Task: estimate the r2SCAN result for the (01-12) surface of CaTa2SbO3N3 in R3.
Answer: surface formation energy 1.01 J/m²

Task: estimate the r2SCAN result for the (0001) face of Sc6Sb2SeBr6 in P-31m.
Answer: surface formation energy 0.02 J/m²

Task: estimate the r2SCAN result for the (001) face of Cs3Lu2Ge3TaTeO16 in Cm (remark: may be polar).
Answer: surface formation energy 0.78 J/m²

Task: estimate the r2SCAN result for the (010) face of AlCrP2O2N4 in Pmc2_1.
Answer: surface formation energy 0.82 J/m²

Q: What does r2SCAN give for the (001) face of Os3Al2Ge2Si in P-4n2?
A: The surface formation energy is 2.26 J/m².

Task: estimate the r2SCAN+rVV10 result for the (111) surface of ZnIr2Se4 in Fd-3m (another cut) (remark: may be polar).
Answer: surface formation energy 1.20 J/m²

Q: What does r2SCAN give for the (111) surface of FeAl2Si in P42/mnm?
A: The surface formation energy is 1.35 J/m².

Q: What does r2SCAN give for the (1-30) face of CuAl2Si2As5 in P1 (remark: may be polar)?
A: The surface formation energy is 0.83 J/m².

Task: estimate the r2SCAN+rVV10 result for the (011) face of Sr6CoAl2Ta3O18 in Immm (nonmagnetic calculation) (remark: may be polar).
Answer: surface formation energy 2.51 J/m²

Q: What does r2SCAN give for the (11-1) face of RbBa2Al5Si3O16 in P1 (remark: may be polar)?
A: The surface formation energy is 1.28 J/m².

Task: estimate the r2SCAN result for the (011) face of Zr5Pt2Au3In3Sn2 in Imm2 (remark: may be polar).
Answer: surface formation energy 1.81 J/m²

Q: What does r2SCAN give for the (010) face of CsFe2Te2 in Cmmm?
A: The surface formation energy is 0.27 J/m².

Task: estimate the r2SCAN+rVV10 result for the (100) surface of Sr4Sb2Te in I-42d (another cut).
Answer: surface formation energy 0.68 J/m²

Task: estimate the r2SCAN+rVV10 result for the (210) face of ordered CdTe0.875Se0.125 in F-43m.
Answer: surface formation energy 0.57 J/m²

Task: estimate the r2SCAN+rVV10 result for the (11-22) face of BaSn2S2 in P-3m1.
Answer: surface formation energy 0.55 J/m²

Task: estimate the r2SCAN result for the (110) face of ordered Hf0.5Ti0.5Nb2 in P4/mmm.
Answer: surface formation energy 2.02 J/m²

Q: What does LDA give for the (011) surface of Sn2SbAs3 in Immm?
A: The surface formation energy is 0.59 J/m².

Task: estimate the r2SCAN+rVV10 result for the (100) surface of Sc2OSe2 in C2/m.
Answer: surface formation energy 0.70 J/m²

Q: What does r2SCAN give for the (210) face of Ba2MgTaO6 in Fm-3m?
A: The surface formation energy is 1.00 J/m².

Q: What does r2SCAN+rVV10 give for the (01-13) face of MgSn2Te3 in P-3m1?
A: The surface formation energy is 0.40 J/m².

Q: What does r2SCAN give for the (201) surface of Nb12SnGe3 in Fm-3?
A: The surface formation energy is 2.10 J/m².

Task: estimate the r2SCAN result for the (210) face of antiperovskite Ca3BiN in Pm-3m.
Answer: surface formation energy 1.05 J/m²

Q: What does r2SCAN+rVV10 give for the (01-15) face of BeGaAsTe in R3m (remark: may be polar)?
A: The surface formation energy is 0.94 J/m².

Task: estimate the r2SCAN+rVV10 result for the (301) surface of VO2F in Pnma.
Answer: surface formation energy 0.27 J/m²

Q: What does r2SCAN give for the (211) face of TaVTc2 in Fm-3m?
A: The surface formation energy is 3.33 J/m².

Q: What does r2SCAN+rVV10 give for the (011) face of TiP2O7 in Pc?
A: The surface formation energy is 0.82 J/m².

Task: estimate the PBEsol result for the (331) surface of TiTaRu2 in Fm-3m.
Answer: surface formation energy 2.62 J/m²

Task: estimate the r2SCAN result for the (110) face of Zn2Te7O16 in C2.
Answer: surface formation energy 0.26 J/m²

Task: estimate the r2SCAN result for the (11-2) face of Zr8Re in C2/m.
Answer: surface formation energy 1.76 J/m²

Q: What does r2SCAN give for the (310) face of Pt3Cu2In3 in Cmcm?
A: The surface formation energy is 1.19 J/m².

Task: estimate the r2SCAN result for the (21-30) face of Al3Si9O3N13 in P6_3/m (remark: may be polar).
Answer: surface formation energy 2.48 J/m²

Task: estimate the r2SCAN+rVV10 result for the (101) face of TaWSi4 in P4/mmm.
Answer: surface formation energy 2.53 J/m²